Computed values

With HISS + transition-state theory with a kT/h prefactor, we obtain for a regular Si-Si bond near the nitrided SiO2/Si(001) interface (1.2 Å into the Si from interface 1, total charge 0, reaction: Si-Si + H2S → Si-SH + H-Si) (remark: one path at one site in one model; not checked against measurements) an order of magnitude, log10(k/s⁻¹), of the forward rate with zero-point vibrational energy correction at 125 °C of -13.3, an order of magnitude, log10(k/s⁻¹), of the forward rate with zero-point vibrational energy correction at 400 °C of -2.4, a log10 kr (s⁻¹, ZPE-corrected, T = 125 °C) of -0.9 and a log10 kr (s⁻¹, ZPE-corrected, T = 400 °C) of 5.0. Calculations on a Si dangling bond with two C back-bonds and one N back-bond near the nitridated SiO2/4H-SiC(11-20) interface (0.6 Å into the 4H-SiC from interface 1, total charge 0, reaction: Si• + NH3 → Si-NH2 + H) with r²SCAN + transition-state theory with a kT/h prefactor (remark: one path at one site in one model; the bonds that change differ from those named; not checked against measurements) yield an order of magnitude, log10(k/s⁻¹), of the forward rate with zero-point vibrational energy correction at 125 °C of 0.4, an order of magnitude, log10(k/s⁻¹), of the forward rate with zero-point vibrational energy correction at 400 °C of 5.7, a log10 kr (s⁻¹, ZPE-corrected, T = 125 °C) of 9.7 and a log10 kr (s⁻¹, ZPE-corrected, T = 400 °C) of 11.2.